TiNbN2 in R-3m, No. 166 by rev-vdW-DF2 => formation energy -1.60 eV per atom
Ru2Co in P-3m1 by GGA-PBEsol => near-Fermi-level density of states (DOS, window half-width ≈ 0.2 eV) 0.969 states/eV per atom, spin polarization P close to the Fermi level -6.81 %, largest local magnetic moment (spin contribution) 1.355 μB, free-carrier plasma energy averaged over all directions 6.699 eV, Drude ħω_p (ab-plane component) 7.011 eV, bare c-axis plasma frequency ω_p,c 6.027 eV
PbSi2C3 in P6_3mc, No. 186 by GGA-PBEsol => cell volume per atom 12.7 Å³ per atom
In3ScO6 in R3, No. 146 by SevenNet-0 (machine-learned potential) => formation energy -2.07 eV per atom
YScBN3 in Pm, No. 6 by r²SCAN => hole conductivity effective mass (directional harmonic mean) 1.128 m_e
RuCuAg in I4mm, No. 107, ε_biax = +1.5% in the (110) plane, all other strains zero by GGA-PBEsol => nearest-neighbor distance averaged over all atoms 2.628 Å, shortest center-to-vertex distance in the Ag coordination polyhedron 2.640 Å, longest Ag bond length in the first coordination shell 2.901 Å
Ba2ScTaO6 in Pmm2, No. 25, -3% axial strain in the [100] direction by r²SCAN => energy difference ΔE with respect to the unstrained lattice 12.33 meV atom⁻¹, axial stress under uniaxial loading (tensile positive) -9.312 GPa
SiGe in Pmm2 by GGA-PBE => polycrystalline shear modulus in the Voigt-Reuss-Hill approximation 55.21 GPa, Young's modulus E in the Hill approximation 133.0 GPa